Calculated properties

r2SCAN+rVV10 run on cubic CaSiO₃ perovskite finished: ΔH_f = -3.17 eV atom⁻¹ [lab value: CaSiO3 (wollastonite, P-1): formation enthalpy = -1635.2 kJ/mol (298.15 K)]
DFT (r2SCAN) run on HfPbO₃ (No. 161) finished: ΔH_f = -2.76 eV atom⁻¹
DFT (r2SCAN) run on MoNbCuS₄ (No. 6) finished: ΔH_f = -0.98 eV atom⁻¹
r2SCAN+rVV10 run on CoRhO₄H₂ (No. 8), nonmagnetic calculation finished: ΔH_f = -1.13 eV atom⁻¹
r2SCAN+rVV10 run on CdCa₂N₂ (No. 139) finished: ΔH_f = -0.73 eV atom⁻¹
DFT (r2SCAN) run on Sn₂Cu₂U (No. 129) finished: ΔH_f = -0.17 eV atom⁻¹
r2SCAN+D4 run on ordered Ge₀.₆Si₀.₄Te (No. 8) finished: ΔH_f = 0.07 eV atom⁻¹
DFT (r2SCAN) run on Ni₂SbAs₂P (No. 6) finished: ΔH_f = -0.26 eV atom⁻¹
r2SCAN+rVV10 run on Th7Pt3 (P63mc) finished: ΔH_f = -0.77 eV atom⁻¹
DFT (r2SCAN) run on Ga₂PdTb (No. 63) finished: ΔH_f = -0.86 eV atom⁻¹
DFT (r2SCAN) run on Cr3GaB4 (Pmmm) finished: ΔH_f = -0.28 eV atom⁻¹
DFT (r2SCAN) run on SrPdGa3 (Cmcm) finished: ΔH_f = -0.66 eV atom⁻¹
DFT (r2SCAN) run on alpha-NaOH (No. 63) finished: ΔH_f = -1.43 eV atom⁻¹ [lab value: formation enthalpy = -425 kJ/mol (rhombic, 298 K)]
DFT (r2SCAN) run on MoY₆O₁₂ (No. 148) finished: ΔH_f = -3.56 eV atom⁻¹
r2SCAN+rVV10 run on ZrF (No. 166) finished: ΔH_f = -2.49 eV atom⁻¹
DFT (r2SCAN) run on Al₃Ga₃UTh (No. 187) finished: ΔH_f = -0.41 eV atom⁻¹
hybrid DFT (HSE06) run on ZnBeTe2 (Pmn21) finished: ΔH_f = -0.54 eV atom⁻¹
DFT (r2SCAN) run on Al₂BaGe₂ (No. 139) finished: ΔH_f = -0.48 eV atom⁻¹
DFT (r2SCAN) run on Nb₄Rb₃CsCl₂₄ (No. 3) finished: ΔH_f = -1.77 eV atom⁻¹
DFT (r2SCAN) run on ZrYSb (No. 139) finished: ΔH_f = -0.94 eV atom⁻¹
DFT (r2SCAN) run on Ga₂NiCo (No. 225) finished: ΔH_f = -0.28 eV atom⁻¹
DFT (r2SCAN) run on BaPdPb (Pnma) finished: ΔH_f = -0.66 eV atom⁻¹
optB86b-vdW run on 3R-NbS₂ (No. 160) finished: ΔH_f = -1.13 eV atom⁻¹ [lab value: NbS2 (phase not stated): formation enthalpy = -356 kJ/mol (298.15 K)]
DFT (r2SCAN) run on Co23B6 (Fm-3m) finished: ΔH_f = -0.09 eV atom⁻¹